DFT results

At the ωB97X-D3(BJ) level, gaseous [(TaF5)2]⁻ (doublet, anion of: tantalum pentafluoride dimer) shows an algebraically smallest Hirshfeld charge of an individual tantalum atom of 0.61 e, a Hirshfeld charge of the most positive tantalum atom of 0.85 e, an algebraically smallest Hirshfeld charge of an individual fluorine atom of -0.31 e, a Hirshfeld charge of the most positive fluorine atom of -0.18 e, a lowest Hirshfeld spin population among the tantalum atoms of 0.01 and a maximum Hirshfeld net spin (α − β) at any one tantalum centre of 0.82.